Calculated properties

a mean-field microkinetic model on r²SCAN+rVV10//rev-vdW-DF2 (worse than guessing on published processes) run on thermal ALD of Pt on Pt(111) from Pt(MeCp)(CH3)3, then O2, then NH3, doses: 10 Pa for 2 s then 100 Pa for 10 s then 100 Pa for 10 s, with 5 s purges (remark: this model missed its lab check; the model has no sink for the precursor's carbon, so any that stays limits growth; self-limited growth) finished: net Pt growth per cycle (300 °C) = 0.42 atoms/nm², net Pt growth per cycle (400 °C) = 2.6 atoms/nm²